Computed values

Crystal	Symmetry	System	Functional	Remark	E_form [eV/atom]
trigonal MnCdSe2	P-3m1	3 + 3 superlattice	r2SCAN	not the ground state	-0.72
Ga2B2P3Sb	P3m1	-	HSE06	doubtful: it includes the strain energy of another functional's geometry	-0.03
Ti2TaNb	Pmm2	1 + 1 superlattice	r2SCAN+SOC	doubtful: it includes the strain energy of another functional's geometry	0.06
V6GaNi	Pm-3	1 + 1 superlattice	PET-OMat-S (machine-learned potential)	-	-0.17
tetragonal Ta4WRu3	P4/mmm	-	LDA	doubtful: it includes the strain energy of another functional's geometry	-0.26
TaNbS4	R3m	1 + 1 superlattice	SG4	doubtful: it includes the strain energy of another functional's geometry	-1.07
tetragonal TaTiSi	P4/nbm	2 + 2 superlattice	PET-MAD-S 1.6 (machine-learned potential)	-	-0.69
orthorhombic BaPt2Ag2Au	Cccm	-	PET-OMAD-S (machine-learned potential)	-	-0.28
rhombohedral Ca4CdPb2	R-3m	-	WC	-	-0.55
A15 Mo3Sn	Pm-3n	-	PBEsol	-	0.01
rhombohedral Hf4InGaC2	R-3m	1 + 1 superlattice	HSE06	-	-0.81
B19 TiAu	-	-	WC	doubtful	-0.43
trigonal VCrSnC	P-3m1	-	PBEsol	-	-0.22
tetragonal AgCu2InBi2	P-4m2	-	SCAN	doubtful: it includes the strain energy of another functional's geometry	0.10
NbVC2	P4/mmm	1 + 1 superlattice	HSE06	-	-0.54
hexagonal niobium monoselenide	P-6m2	-	SOGGA	-	-0.70
MgSiN2	Cm	-	RPA@r2SCAN	-	-1.17
orthorhombic La2Cu2Zn4SiGe	Pmm2	1 + 1 superlattice	SOGGA	-	-0.46
monoclinic LuScNi2Al4	C2/m	2 + 2 superlattice	PBEsol	-	-0.66
trigonal Cs2MnCdBr6	P-3m1	1 + 1 superlattice	r2SCAN	-	-1.67
Fe2GaGe	Fm-3m	-	RPA@PBEsol	doubtful: it includes the strain energy of another functional's geometry	-0.01
monoclinic BaSrCaIn2Sb4	P21/m	2 + 2 superlattice	MACE-MPA-0 (machine-learned potential)	-	-0.69
anti-CdI2-type dititanium oxide	-	-	LDA	doubtful: it includes the strain energy of another functional's geometry	-2.11
rhombohedral Hf4C2TeSe	R3m	1 + 1 superlattice	HSE06	-	-1.12